Compound; Space group; Case; Functional; V/N [Å³ per atom]
monoclinic In2SbAs; #8; -; PET-OMat-S (machine-learned potential); 33.1
Nb6InSn; Pm-3; 1 + 1 superlattice; DFT-PBEsol; 18.1